H-covered Ni(100) at a coverage of 1.0 H atoms/nm², starting from the clean surface, 0.96 nm² cell
functional: r²SCAN+rVV10
remark: from a provisional projection
mean ICOHP of the intact Ni–Ni back bonds before modification, for surface Ni bonded to 1 H of the added atoms: -1.15 eV
average back-bond ICOHP to Ni after surface modification (unbroken bonds, surface Ni with 1 added H): -1.06 eV